G-phase MnAl$_{12}$, P = 10 GPa / r2SCAN meta-GGA / length of lattice vector a 7.203 angstrom / volumetric mass density 3.366 g/cc / mean distance to the closest neighbouring atom 2.577 angstrom / shortest Al–neighbor distance in the first coordination shell 2.577 angstrom / distance from Al to its farthest first-shell neighbor 2.779 angstrom / relative volume variation -8.018 %; vs experimental value: MnAl12 (1/0 cubic approximant, Im-3) at ambient pressure: a = 7.5 Å
trigonal barium strontium rhodium oxide Ba$_{3}$SrRh$_{2}$O$_{9}$ in P$\bar{3}$m1, No. 164, P = 1.5 GPa / r2SCAN meta-GGA / length of lattice vector a 5.737 angstrom / c-axis lattice parameter 8.058 angstrom / volumetric mass density 6.141 g/cc / mean distance to the closest neighbouring atom 2.131 angstrom / shortest Ba–neighbor distance in the first coordination shell 2.513 angstrom / distance from Ba to its farthest first-shell neighbor 2.870 angstrom